[ωB97M-V//ωB97X-D3(BJ)] gaseous CF3SH, name: trifluoromethanethiol: weight of S-centered 3p orbitals in the fragmented anion's excess-electron orbital = 35 %, weight of C-centered 2p orbitals in the fragmented anion's excess-electron orbital = 35 %, weight of F-centered 2p orbitals in the fragmented anion's excess-electron orbital = 13 %, weight of C-centered 2s orbitals in the fragmented anion's excess-electron orbital = 10 %, excess-electron MO character beyond the occupied free-atom AO shells in the dissociated anion = 7 %, root-mean-square (RMS) radius of the attached electron's orbital in the fragmented anion = 1.7 Å
[ωB97M-V//ωB97X-D3(BJ)] gaseous nOctSH, name: 1-octanethiol (remark: the ion is at best metastable): weight of S-centered 3p orbitals in the fragmented anion's excess-electron orbital = 98 %, root-mean-square (RMS) radius of the attached electron's orbital in the fragmented anion = 1.4 Å
[ωB97M-V//ωB97X-D3(BJ)] gaseous tBuSH, name: tert-butanethiol (remark: the ion is at best metastable): weight of S-centered 3p orbitals in the fragmented anion's excess-electron orbital = 98 %, root-mean-square (RMS) radius of the attached electron's orbital in the fragmented anion = 1.4 Å